First-principles data

ordered Ga<sub>0.5</sub>Al<sub>0.5</sub>BAs<sub>2</sub> (Amm2, #38) was studied in SevenNet-l3i5 (machine-learned potential), where its lowest optical phonon at the zone centre (negative if imaginary) equals 78.61 cm⁻¹.

Within DFT (r2SCAN), Al3BN2P2 (P-4m2) is found to have a lowest optical phonon at the zone centre (negative if imaginary) of 184.8 cm⁻¹.

ZrTi2AgN (P4/mmm) (uniaxial strain ∥ [110]: -1%) was studied in hybrid DFT (HSE06), where its lowest optical phonon at the zone centre (negative if imaginary) equals 120.0 cm⁻¹.

Sc<sub>2</sub>AgGa<sub>3</sub> (Pmm2, #25) (at 16 GPa) was studied in DFT (PBEsol), where its lowest optical phonon at the zone centre (negative if imaginary) equals 87.32 cm⁻¹.

Ga<sub>2</sub>Al<sub>2</sub>N<sub>3</sub>P (Pmm2, #25) was studied in DFT (PBEsol), where its lowest optical phonon at the zone centre (negative if imaginary) equals 134.9 cm⁻¹.

Within PET-OMAD-S (machine-learned potential), Na<sub>2</sub>MgGeTe<sub>4</sub> (I-42m, #121) is found to have a lowest optical phonon at the zone centre (negative if imaginary) of 50.61 cm⁻¹.

Pb<sub>2</sub>MgSSe<sub>2</sub> (Imm2, #44) was studied in DFT (PBEsol), where its lowest optical phonon at the zone centre (negative if imaginary) equals 40.85 cm⁻¹.

Rh<sub>2</sub>Sn<sub>3</sub>Pb (Fmm2, #42) (at 12 GPa) was studied in DFT (r2SCAN), where its lowest optical phonon at the zone centre (negative if imaginary) equals 92.34 cm⁻¹.

Sb<sub>3</sub>GaS<sub>3</sub>Se<sub>3</sub> (R3, #146) (on the lattice of In3GaS3Se3) was studied in DFT (r2SCAN), where its lowest optical phonon at the zone centre (negative if imaginary) equals 39.78 cm⁻¹.

Within PET-OMat-S (machine-learned potential), Ge5SSe2Te2 (R-3m) is found to have a lowest optical phonon at the zone centre (negative if imaginary) of -117.1 cm⁻¹.

Ti<sub>2</sub>RhPtGa<sub>2</sub> (P-6m2, #187) (+1.6% biaxial strain in the (0001) plane) was studied in DFT (PBEsol), where its lowest optical phonon at the zone centre (negative if imaginary) equals 49.91 cm⁻¹.

Within PET-MAD-S 1.6+D3(BJ) (machine-learned potential), YAgSe<sub>2</sub> (P3m1, #156) is found to have a lowest optical phonon at the zone centre (negative if imaginary) of 59.16 cm⁻¹.

K6OTe2 (P-3m1) was studied in DFT (r2SCAN) (remark: doubtful: two programs disagree under PBEsol), where its lowest optical phonon at the zone centre (negative if imaginary) equals 38.08 cm⁻¹.

Within MEAM (force field), L12 Fe3Pt (Pm-3m) (+2.4% biaxial strain in the (110) plane) is found to have a lowest optical phonon at the zone centre (negative if imaginary) of 132.4 cm⁻¹.

Within DFT (PBEsol), Hf<sub>2</sub>ZrIr<sub>6</sub>Pt<sub>3</sub> (C2/m, #12) (-1.5% biaxial strain in the (001) plane) is found to have a lowest optical phonon at the zone centre (negative if imaginary) of 92.93 cm⁻¹.

Within rVV10, Pb5SnS5Te (P3m1) (-1% biaxial strain in the (11-20) plane) is found to have a lowest optical phonon at the zone centre (negative if imaginary) of 21.38 cm⁻¹.

Within optPBE-vdW, VMnFeSn (F-43m) (on the lattice of TaMnFeSn) (remark: doubtful: the cells may be in different spin or electronic states, so their differences needn't come from the stated change) is found to have a lowest optical phonon at the zone centre (negative if imaginary) of 120.8 cm⁻¹.

Within hybrid DFT (HSE06), NaNiCl3 (R-3) is found to have a lowest optical phonon at the zone centre (negative if imaginary) of 102.9 cm⁻¹.

A15 vanadium-gallium (Pm-3n, #223) (+1.5% biaxial strain in the (001) plane) was studied in hybrid DFT (HSE06), where its lowest optical phonon at the zone centre (negative if imaginary) equals -120.8 cm⁻¹.

MnAu<sub>5</sub> (P-62m, #189) (at 6 GPa) was studied in DFT (r2SCAN), where its lowest optical phonon at the zone centre (negative if imaginary) equals 55.15 cm⁻¹.

Zr<sub>6</sub>Ta<sub>3</sub>Ir<sub>2</sub>Rh (Cmmm, #65) (+1.5% biaxial strain in the (100) plane) was studied in PET-OMAD-S (machine-learned potential), where its lowest optical phonon at the zone centre (negative if imaginary) equals 47.75 cm⁻¹.

La<sub>3</sub>In<sub>2</sub>Ga (P-3m1, #164) (-0.75% uniaxial strain along [11-20]) was studied in hybrid DFT (HSE06), where its lowest optical phonon at the zone centre (negative if imaginary) equals 62.11 cm⁻¹.

Within DFT (r2SCAN), ScInN2 (P3m1) (at 8 GPa) is found to have a lowest optical phonon at the zone centre (negative if imaginary) of 134.1 cm⁻¹, a mean lattice thermal conductivity at 300 K of 52.82 W/(m K), a lattice thermal conductivity across the c axis at 300 K of 57.50 W/(m K), a lattice thermal conductivity along the c axis at 300 K of 43.46 W/(m K) and a mean lattice thermal conductivity at 300 K with a single isotope of each element of 53.02 W/(m K).

double perovskite Sr2AlTaO6 (Fm-3m) (+2.4% uniaxial strain along [001]) was studied in BEEF-vdW, where its lowest optical phonon at the zone centre (negative if imaginary) equals -50.94 cm⁻¹.

Within DFT (PBEsol), ordered HfSiTe<sub>0.5</sub>Se<sub>0.5</sub> (P4mm, #99) is found to have a lowest optical phonon at the zone centre (negative if imaginary) of 79.58 cm⁻¹.

Within MACE-MPA-0 (machine-learned potential), Y<sub>3</sub>PBi<sub>2</sub> (P-3m1, #164) is found to have a lowest optical phonon at the zone centre (negative if imaginary) of 68.62 cm⁻¹.

Within PET-OMat-S (machine-learned potential), Ca<sub>3</sub>Ag<sub>2</sub>Zn<sub>2</sub>P<sub>4</sub> (P-3m1, #164) is found to have a lowest optical phonon at the zone centre (negative if imaginary) of 54.84 cm⁻¹.

ZrNb<sub>4</sub>VN<sub>6</sub> (R3, #146) was studied in PET-OMat-S (machine-learned potential), where its lowest optical phonon at the zone centre (negative if imaginary) equals 181.3 cm⁻¹.

MgTi<sub>2</sub>C (R3m, #160) was studied in DFT (r2SCAN), where its lowest optical phonon at the zone centre (negative if imaginary) equals 114.6 cm⁻¹.

alpha-germanium telluride (R3m, #160) was studied in DFT (PBEsol), where its lowest optical phonon at the zone centre (negative if imaginary) equals 75.66 cm⁻¹ and its lattice thermal conductivity along the c axis at 300 K equals 3.555 W/(m K). As measured, it has a thermal conductivity of 5.9 W/(m K).

YNi<sub>2</sub>GeAs (I4mm, #107) (on the lattice of YNi2GeP) was studied in hybrid DFT (HSE06), where its lowest optical phonon at the zone centre (negative if imaginary) equals 97.15 cm⁻¹.

Within DFT (PBEsol), magnesium oxide (P3m1, #156) (+2.4% shear strain between [1-100] and [11-20]) is found to have a lowest optical phonon at the zone centre (negative if imaginary) of 81.08 cm⁻¹, a mean electronic relative permittivity of 3.082 and a long-wavelength refractive index (mean over directions) of 1.756. In experiments on unstrained MgO (Fm-3m), the refractive index is 1.74 (mean index). In experiments on unstrained MgO (NaCl type, Fm-3m), the electronic permittivity is 2.95 (infrared reflectivity oscillator fit).